ScSbO₄ [I4₁/a, #88] was studied in HSE06, where its calculated band gap equals 4.15 eV. Within HSE06, Mg₂TeSe [I4̄2d, #122] is found to have a calculated band gap of 3.22 eV. Within HSE06, K2InGaSeS3 [C2/c] is found to have a calculated band gap of 2.99 eV. Mg₈Co₃Mn₃O₁₆ [C2/m, #12] was studied in r2SCAN+U, where its calculated band gap equals 1.30 eV. Within HSE06, Zn₂Be₃GeSi₄N₁₀ [Pmc2₁, #26] is found to have a calculated band gap of 4.91 eV. AlIrTa₂O₈ [Cmm2, #35] was studied in HSE06, where its calculated band gap equals 2.68 eV. Within r2SCAN, Na₂LiSi₂B₆ [P3̄m1, #164] is found to have a calculated band gap of 1.57 eV. Within DD-r2SCANH with spin-orbit coupling, Cu₃Cd₂In₃Si₄S₁₆ [P4̄, #81] is found to have a calculated band gap of 2.98 eV. LiGeSi₃As₄ [P2/m, #10] was studied in HSE06, where its calculated band gap equals 1.27 eV. BiThO [P4/nmm] was studied in r2SCAN+rVV10, where its calculated band gap equals 0.00 eV. Within GW (G₀W₀@r2SCAN), KSr₄P₂I₃ [R3̄m, #166] (start: r²SCAN) is found to have a calculated band gap of 3.05 eV. Ba₇Ca(O₂)₈ [I4/mmm, #139] was studied in r2SCAN, where its calculated band gap equals 2.71 eV. Within HSE06, Ga₂AlIrO₆ [P2₁/m, #11] is found to have a calculated band gap of 2.63 eV. HfGe₂O₆ [C2/c, #15] was studied in G0W0 with spin-orbit coupling, where its calculated band gap equals 6.95 eV. In₂TeS₂ [R3̄m, #166] was studied in HSE06, where its calculated band gap equals 0.00 eV. Within r2SCAN, Ni₆RuAl₅Si₃ [R3m, #160] is found to have a calculated band gap of 0.00 eV. Zn₃BeAl₈O₁₆ [P4̄m2, #115] was studied in HSE06, where its calculated band gap equals 6.40 eV. Within HSE06, Pb₄MgO₅ [I4̄, #82] is found to have a calculated band gap of 0.88 eV. CdZnBe₂Te₄ [P2₁, #4] was studied in HSE06, where its calculated band gap equals 2.72 eV. Within r2SCAN, NaSr5GeSe5 [Amm2] is found to have a calculated band gap of 1.78 eV. Within HSE06, Zn₅O₄S [Cmc2₁, #36] is found to have a calculated band gap of 2.56 eV. Li₂VF₆ [P4₂/mnm, #136] was studied in HSE06, where its calculated band gap equals 3.44 eV. Mg4PoSe3 [P-6m2] was studied in HSE06, where its calculated band gap equals 1.00 eV. Sr₃Ge₄ [Cmcm, #63] was studied in r2SCAN, where its calculated band gap equals 0.00 eV. Within DD-RSH-CAM with spin-orbit coupling, Cs2AgYCl6 [Fm-3m] is found to have a calculated band gap of 7.56 eV. Pb₄BiMg₂Nb₃O₂₀ [Cm, #8] was studied in HSE06, where its calculated band gap equals 1.07 eV. Within HSE06, YBi₁₅O₂₄ [Pm, #6] is found to have a calculated band gap of 2.44 eV. CaHgMo₂O₈ [P2/c, #13] was studied in HSE06, where its calculated band gap equals 3.18 eV. Within HSE06, CrTa6O16 [Pm] is found to have a calculated band gap of 1.95 eV. Within HSE06, In₁₄WN₁₆ [Pmn2₁, #31] is found to have a calculated band gap of 1.09 eV. MgAl₂N₂ [P6₃/mmc, #194] was studied in HSE06, where its calculated band gap equals 1.63 eV. Within r2SCAN+rVV10, Sr₄Hf₃Si(BO₃)₈ [R3̄, #148] is found to have a calculated band gap of 5.62 eV.